We ran ωB97M-V//ωB97X-D3(BJ) on gaseous WFCl (name: chlorofluorotungsten) (remark: a ground state's spin is unsure) and found that its ground-state spin multiplicity is 3.
We ran ωB97M-V//ωB97X-D3(BJ) on gaseous GeMeEt (name: ethyl(methyl)germanium) and found that its ground-state spin multiplicity is 1.
When gaseous PtCp(OH) (name: (cyclopentadienyl)(hydroxo)platinum) is calculated with ωB97M-V//ωB97X-D3(BJ), the ground-state spin multiplicity is 1.
When gaseous TiF(OH)2⁺ (cation of: fluorodihydroxotitanium) is calculated with ωB97M-V//ωB97X-D3(BJ), the ground-state spin multiplicity is 1.
We ran ωB97M-V//ωB97X-D3(BJ) on gaseous Ta(NMe2)2⁻ (anion of: bis(dimethylamido)tantalum) and found that its ground-state spin multiplicity is 3.
We ran ωB97M-V//PBE0-D3(BJ) on gaseous RuF4 and found that its ground-state spin multiplicity is 5.
When gaseous Ta(NtBu)F2⁺ (cation of: (tert-butylimido)difluorotantalum) is calculated with ωB97M-V//ωB97X-D3(BJ), the ground-state spin multiplicity is 1.
We ran ωB97M-V//ωB97X-D3(BJ) on gaseous CoH(SiHCl2)(CO)3 and found that its ground-state spin multiplicity is 2.
When gaseous Fe(CO)4(PH3)⁺ (cation of: tetracarbonyl(phosphine)iron) is calculated with ωB97M-V//ωB97X-D3(BJ), the ground-state spin multiplicity is 2.
When gaseous NiCl2⁻ (anion of: nickel dichloride) is calculated with ωB97M-V//ωB97X-D3(BJ), the ground-state spin multiplicity is 2.
When gaseous CoCl2(NHMe2)⁻ (in loosely held pieces, anion of: dichloro(dimethylamine)cobalt) is calculated with ωB97M-V//ωB97X-D3(BJ), the ground-state spin multiplicity is 3.
When gaseous RhCl (name: rhodium monochloride) is calculated with ωB97M-V//ωB97X-D3(BJ), the ground-state spin multiplicity is 3.
We ran ωB97M-V//ωB97X-D3(BJ) on gaseous FeI(CO)⁺ (cation of: carbonyliodoiron) and found that its ground-state spin multiplicity is 5.
When gaseous Si(CH3)3(OCH2) is calculated with ωB97M-V//ωB97X-D3(BJ), the ground-state spin multiplicity is 2.
When gaseous MoCp(CO)3⁻ (anion of: tricarbonyl(cyclopentadienyl)molybdenum) is calculated with ωB97M-V//ωB97X-D3(BJ), the ground-state spin multiplicity is 1.
When gaseous LaMe (name: methyllanthanum) is calculated with ωB97M-V//ωB97X-D3(BJ), the ground-state spin multiplicity is 1.
When gaseous OsMe (name: methylosmium) is calculated with ωB97M-V//ωB97X-D3(BJ), the ground-state spin multiplicity is 4.
When gaseous MoClBr2⁻ (anion of: dibromochloromolybdenum) is calculated with ωB97M-V//ωB97X-D3(BJ), the ground-state spin multiplicity is 5.
When gaseous Ti(NH2)2⁻ (anion of: diamidotitanium) is calculated with ωB97M-V//ωB97X-D3(BJ), the ground-state spin multiplicity is 2.
When gaseous Zr(NMe2)2 is calculated with ωB97M-V//PBE0-D3(BJ) (remark: spin-contaminated; a ground state's spin is unsure), the ground-state spin multiplicity is 1.
We ran ωB97M-V//ωB97X-D3(BJ) on gaseous Ru(acac)2(CO)⁺ (cation of: bis(acetylacetonato)(carbonyl)ruthenium) and found that its ground-state spin multiplicity is 2.
We ran ωB97M-V//PBE0-D3(BJ) on gaseous Sn(NMe2)2 and found that its ground-state spin multiplicity is 1.
When gaseous RhCl4 (name: rhodium tetrachloride) is calculated with ωB97M-V//ωB97X-D3(BJ), the ground-state spin multiplicity is 2.
When gaseous CHF=CH⁺ (rearranged, cation of: 2-fluorovinyl radical) is calculated with ωB97M-V//ωB97X-D3(BJ), the ground-state spin multiplicity is 1.